DFT results

[rev-vdW-DF2] Si(CH₃)₃(OC(CH₃)(CHC(CH₃)(O)))/Mo(110) adsorption system: change in zero-point vibrational energy (ZPVE) upon adsorption = -0.05 eV, q_Bader(ads) = -1.27 e, ΔΦ (after minus before adsorption) at one adsorbate per 1.75 nm² = -0.91 eV, highest harmonic vibrational frequency of the adsorbate = 3037 1/cm
[transition-state theory on RPBE with PBEsol's prefactor] one adsorbed Rh atom at an A-type step (square microfacet) of Rh(111) with an alternating Rh–Mn step edge (remark: the same calculation in r2SCAN+rVV10 missed its lab check on barriers; the adatom is metastable, as it's lower once it enters or rearranges the surface; the added element's arrangement is assumed): hopping rate per path along the step edge, at its foot, at 25 °C = 1.5 s⁻¹, hopping rate per path along the step edge, at its foot, at 100 °C = 500 s⁻¹, hopping rate per path along the step edge, at its foot, at 250 °C = 390000 s⁻¹, hopping rate per path along the step edge, at its foot, at 400 °C = 1.6e+07 s⁻¹
[PBEsol] HfZrO4 (Pc), Ti migration by the interstitial mechanism, an ordered alloy, path: the lowest for long-range travel along one line, charge +2 (remark: depends on the cell's size; a change of spin could lower the barrier; a rival form or path lies close; the supercell may bias an open shell's anisotropy; not checked against measurements): lowest principal value of the elastic dipole difference, saddle point minus orientation-averaged ground state (positive = expansive) = -11.5 eV, second-largest eigenvalue of the migration dipole tensor P_sad − ⟨Pgs⟩, ground state averaged over its orientations, positive sign for dilation = -0.2 eV, max. principal value of the migration dipole tensor, transition state minus orientational average of the ground state (> 0 for expansion) = 21.6 eV
[HSE06 on r2SCAN geometries] amorphous oxide with a metal composition of In:Ga:Zn = 1:4:1, O atom (neighbours Ga at 1.93 Å (which has 5 O), Ga at 1.96 Å (3 O), In at 2.19 Å (5 O); 2.74 Å from the defect) at an O vacancy holding two H (charge +1; as H2; the missing O was bonded to 3 Ga; nearest metals Ga at 1.9 Å, Ga at 2.4 Å, Ga at 2.8 Å, Ga at 3.0 Å and Ga at 3.2 Å) (remark: a learned potential made the glass; this form is never the stable one in HSE06): site-projected s spin magnetisation (PAW sphere) = 0.008 electrons, l = 1 projected spin population in the atom's PAW augmentation sphere = 0.047 electrons
[ωB97M-V//r2SCAN+rVV10] SrF₂(111), ligand transfer F* + Al(CH3)3 → CH3* + AlF(CH3)2, which hands CH3 to a top Sr atom (originally bonded to 7 F), 1.29 nm² cell (remark: not checked against measurements; the ligand ends on another atom): net reaction energy including product desorption, relative to the separated reactants = 1.02 eV
[PBEsol] uncovered (0001) face of ruthenium, band of the C-H stretch of CH3 bonded to N (the 5th highest in wavenumber of 5 such; one mode per cell) at the reacting site after the step Hf(NMe2)4 → Hf(NMe2)3* + NMe2*, 1.0 nm² cell (remark: such values missed their lab check in r2SCAN+rVV10; the product may have lower forms): ω_harm = 2638 1/cm
[HSE06] cubic yttrium(III) oxide (Ia3̄), Ru-for-Y substitution, on the 8a site with 6 O neighbours at a mean 2.28 Å (remark: less sure for a partly filled d or f shell; a charge may not be stable; the carriers may be the host's own; the host's gap may be too narrow): E(-3/-4) - E_VBM = 5.60 eV, E_CBM - E(-3/-4) = 0.05 eV
[HSE06-D3(BJ)//r2SCAN+rVV10] clean MgO(100) surface, etch step *OH + *OH → *O + H2O(g) (H2O forming from OH and a neighbouring OH; once the site has reacted with 2 HF), 1.41 nm² cell (remark: not checked against measurements; may include halogens' moves to other cations; other bonds change too; the initial surface may have a lower form): reaction energy (to the separated products, at the best site found) = 0.89 eV
[PBEsol + Boltzmann transport with a constant mean free path] Heusler AlZrPd₂, r2SCAN structure (remark: the same calculation in r2SCAN missed its lab check; the lattice has imaginary phonons at 295 K in one or more functionals): apparent carrier density 1/(e·abs(⟨RH⟩)) at 295 K = 61.8 ×10²² cm⁻³, Hall mobility μH at 295 K per nanometer of mean free path = 0.0917 cm²/(V s)
[transition-state theory on rev-vdW-DF2//r2SCAN+rVV10] amorphous Al₂O₃ surface bearing 7.2 OH groups per nm², reaction O-H* + HfCpCl3 → O-Hf(C5H5)Cl2* + HCl (HfCpCl3 = trichloro(cyclopentadienyl)hafnium), 1.11 nm² cell, gas at 10 Pa (remark: this method missed its lab check on sticking probabilities; a higher saddle may lie on the way; a lower path may exist; one patch of a glass that a learned potential made; other bonds change too; the slab has a lower form; with estimated vibrations): log10(k_−1/s⁻¹) for the reverse step at 250 °C = 9.9, log10 of the reactive sticking coefficient at 250 °C = 0.0
[r2SCAN+rVV10//rev-vdW-DF2] the reaction PH* → H* + P* on Ni/Si-terminated NiSi(111) (remark: the same calculation in rev-vdW-DF2 missed its lab check): Ea from the adsorbed reactant = 0.26 eV
[r2SCAN] wurtzite GaN with 25% Mg and 25% Si on the cation sublattice, stress-free, one quasi-random Ga24Mg12Si12N48 cell, uniform polarization reversal through the layered hexagonal structure (remark: the same calculation in r2SCAN+rVV10 missed its lab check; real films switch at far lower fields): Ec (intrinsic, max. path slope, forward) = 42.5 MV/cm, intrinsic Ec from the steepest slope of the path (backward) = 43.9 MV/cm
[r2SCAN] single interstitial Cu atom in a-SiO₂, charge +2, mean over cells' lowest sites (remark: a learned potential made the glass): Bader effective charge of Cu, positive for electron loss = 1.27 e, total magnetic moment = 1 μ_B
[transition-state theory on rev-vdW-DF2//r2SCAN+rVV10] amorphous SiO2 with 4.1 OH per nm², carrying the product of O-H* + Mo(PhEt)2 → O-Mo(PhEt)(PhEt·H)*, H2 adsorbed, 1.45 nm² cell (remark: not checked against measurements; one patch of a glass that a learned potential made; the precursor's own reaction is doubtful; the slab has a lower form): log10(k_des/s⁻¹) for molecular desorption at 250 °C = 13.0, log10(k_des/s⁻¹) for molecular desorption at 350 °C = 12.9, log10(k_des/s⁻¹) for molecular desorption at 450 °C = 12.9
[RPBE] Ti5Si3 (P63/mcm), interstitial Ti (remark: the same calculation in r2SCAN missed its lab check on diffusion in compounds; its lowest form is Ti on Si's site plus Si interstitial; uses lower magnetic states in which it wasn't relaxed): migration barrier along c = 0.76 eV, activation energy for diffusion along c (formation + migration), stoichiometric crystal at 300 °C = 3.26 eV, migration energy along c, referenced to the lowest-energy metastable state on the migration path = 0.45 eV
[r2SCAN] Zn/Ti co-doped rocksalt AlN with 16.7% Zn and 16.7% Ti on the cation sites, stress-free, one quasi-random Al32Zn8Ti8N48 cell (remark: not checked against measurements): a = 4.129 Å
[r2SCAN+rVV10] freestanding (010)-oriented HfO₂ thin film 4 cation layers thick, cut from the ferroelectric orthorhombic Pca2_1 phase, polar axis c, in-plane lattice relaxed, with areas as cut, bare (remark: this method missed its lab check): interlayer relaxation between cation layers 1 and 2 relative to the bulk (numbered from the surface, averaged over both faces) = -4.0 %, interlayer relaxation between cation layers 2 and 3 relative to the bulk (numbered from the surface, averaged over both faces) = 0.3 %
[r2SCAN] amorphous In-Ga oxide (In:Ga = 1:1), O atom (bonded to 3 In and 1 Ga; 2.67 Å from the defect) at an O vacancy (charge 0; the missing O was bonded to 1 In and 3 Ga; nearest metals In at 1.5 Å, Ga at 1.6 Å, Ga at 2.7 Å, Ga at 2.7 Å and Ga at 3.1 Å) (remark: such values missed their lab check; a learned potential made the glass; includes a lasting rearrangement of the glass): ¹⁷O C_Q = -1.66 MHz, asymmetry parameter η of the electric field gradient tensor = 0.46
[r2SCAN+rVV10] 6-cation-layer rutile (P42/mnm) TiO₂(101) slab in vacuum, 2×1 cell, with 5 HF taken up on each face per 50 Å² cell (remark: not checked against measurements): ⟨q_Bader⟩ of μ_1-H₂O at the surface = 0.06 e
[PBEsol] L12 Al3Sc (Pm-3m), Ge on Sc's site (remark: not checked against measurements): relaxation volume ΔV_rel = 2.6 Å3, strain derivative of the formation energy under tensile biaxial strain in the (001) plane = -23 meV/%, ∂E_form/∂ε for [100] uniaxial loading with free lateral relaxation, tensile strain positive = -10 meV/%
[r2SCAN] Si-terminated fluorite NiSi2(111) with 8.0 H atoms per nm², deposited at random and annealed, mean of 2 samples, cut with its top layer 0.78 Å above the next (Ni) layer, 151 Å² surface cell: mean Ni-H nearest-neighbour distance for bonds between added atoms and the substrate = 1.52 Å, mean Si-H nearest-neighbour distance for bonds between added atoms and the substrate = 1.52 Å
[r2SCAN+rVV10] (100) surface of Si₀.₅Ge₀.₅ in the 2×1 reconstruction with one H at each end of every dimer, etch step (*Si)SiH3 + *Ge-H → *Si + *Ge + SiH4(g) (SiH4 leaving, with a neighbour's H; once the site has reacted with 2 H2), at the Si that starts bonded to H at 1.48, H at 1.48, H at 1.49 and Si at 2.35 Å, whose 2.35 Å bond breaks, 1.22 nm² cell (remark: one random arrangement of the alloy; so low a frequency is only rough): lower limit for the imaginary reaction-coordinate frequency of the activated complex = 193 1/cm
[transition-state theory on ωB97M-V//PBE0-D3(BJ)] gas-phase reaction Si(NHiPr)(OMe)3 → SiH(OMe)3 + HN=CMe2 (remark: not checked against measurements): base-10 logarithm of the high-pressure limiting rate constant (in s⁻¹) at 200 °C = -21.0, base-10 logarithm of the high-pressure limiting rate constant (in s⁻¹) at 300 °C = -15.1, base-10 logarithm of the high-pressure limiting rate constant (in s⁻¹) at 400 °C = -10.9
[r2SCAN+rVV10] free-standing ZrO₂ slab (parent phase: tetragonal P42/nmc, orientation: (110), cation layers: 6), indexed on a 3.6 × 3.6 × 5.2 Å cell, at -3% biaxial strain, bare (remark: not checked against measurements; it may have no barrier to the lower form; only metastable; the k-mesh can miss a band edge): IP (average of both sides) = 7.84 eV, mean electron affinity of the two faces = 3.87 eV, calculated band gap Eg (counting any surface states) = 3.98 eV
[PBE0-D3(BJ)/SMD//B3LYP-D4] cleavage of the SiH-Si bond beneath the dimer of the H-capped Si9 cage model of Si(100) by OH⁻ in water, 3 further explicit waters, etchant at 1 mol/L, associative path (remark: this method missed its lab check): maximum Gibbs energy rise from the reactants or any minimum to a later transition state at 25 °C = 54.3 kJ/mol, log₁₀(k_TST/s⁻¹) per bond (25 °C, [etchant] = 1 M) = 3.3
[LAK on r2SCAN geometries] a-InGaZnO₄ model prepared by cooling at 270 K/ps, O atom (bonded to 1 In, 1 Ga and 2 Zn; 2.92 Å from the defect) at interstitial H (charge -1; as H on metal; nearest metals In at 1.8 Å, In at 2.8 Å, Zn at 3.1 Å, Ga at 3.1 Å and Zn at 3.3 Å) (remark: such values missed their lab check; a learned potential made the glass; usually not the lowest form at this charge): ¹⁷O C_Q = 3.74 MHz
[r2SCAN+rVV10] defect-free freestanding 1H-MoS₂ monolayer with one N atom on it (remark: r2SCAN+rVV10 missed the one such barrier measured; bonds of the sheet break open): ETS for permeation (relative to the free atom) = 0.23 eV, energy relative to ½ N2 (at the transition state for passing through) = 5.01 eV
[r2SCAN+rVV10//rev-vdW-DF2] Al(C2H5)(EtCp) adsorbed on Al/Ni-terminated NiAl(110) (remark: the same calculation in rev-vdW-DF2 missed its lab check): formation energy with Al(s), CH₄(g) and H₂(g) as reference states = 7.83 eV
[r2SCAN+rVV10 with HSE06 band edges] 2H-molybdenum ditelluride, P in an interstitial position (remark: a lower state may be missing; a charge may not be stable; a further charge may be stable): maximum stable charge state, q_max = 1 e, lowest stable charge state q = -1 e
[r2SCAN+rVV10//rev-vdW-DF2] SiH₂(CH₃)₂(a) → SiH₂CH₃(a) + CH₃(a) on the copper (111) surface (remark: not checked against measurements): surface reaction energy ΔE, each adsorbate in its own cell = 0.31 eV
[HISS] oxygen interstitial (O_i) in a-In-Ga-Zn-O with In:Ga:Zn = 1:3:2, at a site where it rests at charge 0 as a peroxide ion, with O bonded to Ga at 1.87 Å, Zn at 2.06 Å, Zn at 2.44 Å, and O bonded to Zn at 1.94 Å, Zn at 1.99 Å (remark: a learned potential made the glass; not checked against measurements, and a related check on crystals missed; one site in one model): E_CBM - E(0/-2) = 1.49 eV, E(0/-2) - E_VBM = 2.34 eV
[rev-vdW-DF2//r2SCAN+rVV10] Si(OEt)4 adsorbed on Si(100)-(2×1), with one H on each dimer atom, coverage 0.85 per nm², intact (remark: not checked against measurements): binding energy to the surface (negative if bound) = -0.56 eV